Computed values

## the aqueous equilibrium [Hf(OH)4(H2O)2] + C3H7NO3 ⇌ [Hf(C3H6NO3)(OH)3(H2O)] + 2 H2O, ligand, in any protonation state: L-serinate
ωB97M-V/SMD//B3LYP-D4 with 12 explicit outer waters plus a DLPNO-CCSD(T) correction found without them results
remark: not checked against measurements, and ωB97M-V/SMD's mean absolute error on binding constants is 2.5 log units
log K at 25 °C: 5.1

## ligand substitution in aqueous medium ([Sn(C3H2O4)(OH)2(H2O)2] + C3H4O4 ⇄ [Sn(C3H2O4)2(H2O)2] + 2 H2O), ligand, in any protonation state: malonate
r2SCAN-D4/SMD//B3LYP-D4 with no outer waters results
remark: not checked against measurements, and ωB97M-V/SMD's mean absolute error on binding constants is 9.3 log units
log K at 25 °C: 1.4

## the aqueous equilibrium [TaO(C3H2O4)(OH)2(H2O)]⁻ + C3H4O4 ⇌ [Ta(C3H2O4)(C3H3O4)(OH)3]⁻ + H2O, ligand, in any protonation state: malonate
PBE0-D3(BJ)/SMD//B3LYP-D4 with no outer waters results
remark: not checked against measurements, and ωB97M-V/SMD's mean absolute error on binding constants is 9.3 log units
log K at 25 °C: 5.0

## aqueous equilibrium [VO(C2HO4)(OH)(H2O)2]⁺ + C2H2O4 ⇌ [VO(C2HO4)(C2H2O4)(OH)(H2O)2]⁺, ligand, in any protonation state: oxalate
ωB97M-V/SMD//B3LYP-D4 with 12 explicit outer waters results
remark: not checked against measurements, and ωB97M-V/SMD's mean absolute error on binding constants is 2.5 log units; a species often fell apart among outer waters
log K at 25 °C: -2.0
standard reaction Gibbs energy at 25 °C: 11.3 kJ mol⁻¹

## aqueous equilibrium [WO2(C6H4O2)(OH)(H2O)]⁻ + C6H6O2 ⇌ [WO(C6H4O2)2(OH)]⁻ + 2 H2O, ligand, in any protonation state: catecholate
ωB97M-V/SMD//B3LYP-D4 with no outer waters results
remark: not checked against measurements, and ωB97M-V/SMD's mean absolute error on binding constants is 9.3 log units
log K at 25 °C: 1.2
standard reaction Gibbs energy at 25 °C: -6.9 kJ mol⁻¹

## ligand exchange between [WO2(C2HO4)(C2O4)(H2O)]⁻ and C2H2O4 yielding [WO(C2HO4)(C2O4)2(H2O)]⁻ and H2O in aqueous solution, ligand, in any protonation state: oxalate
r2SCAN-D4/SMD//B3LYP-D4 with 12 explicit outer waters results
remark: not checked against measurements, and ωB97M-V/SMD's mean absolute error on binding constants is 2.5 log units; a species may have a lower form
log K at 25 °C: 1.0

## reaction [Zr(OH)2(H2O)6]²⁺ + C2H4O2 ⇌ [Zr(C2H3O2)(OH)(H2O)5]²⁺ + 2 H2O in aqueous solution, ligand, in any protonation state: acetate
PBE0-D3(BJ)/SMD//B3LYP-D4 with no outer waters results
remark: not checked against measurements, and ωB97M-V/SMD's mean absolute error on binding constants is 9.3 log units
log K at 25 °C: 5.1

## the aqueous equilibrium [Ti(H3SiO4)(OH)5]²⁻ + H4SiO4 ⇌ [TiO(H3SiO4)2(OH)2]²⁻ + 2 H2O, ligand, in any protonation state: silicate
r2SCAN-D4/SMD//B3LYP-D4 with no outer waters results
remark: not checked against measurements, and ωB97M-V/SMD's mean absolute error on binding constants is 9.3 log units
log K at 25 °C: 7.8

## ligand-exchange equilibrium [TeO(OH)2(H2O)] + C2H2O4 ⇌ [Te(C2HO4)(OH)3] + H2O in water, ligand, in any protonation state: oxalate
PBE0-D3(BJ)/SMD//B3LYP-D4 with no outer waters results
remark: not checked against measurements, and ωB97M-V/SMD's mean absolute error on binding constants is 9.3 log units
log K at 25 °C: 5.7

## ligand-exchange equilibrium [TeF2(OH)2] + HF ⇌ [TeF3(OH)] + H2O in water
DLPNO-CCSD(T)/CBS//B3LYP-D4 plus ωB97M-V/SMD solvation with no outer waters results
remark: not checked against measurements, and ωB97M-V/SMD's mean absolute error on binding constants is 9.3 log units
log K at 25 °C: 0.3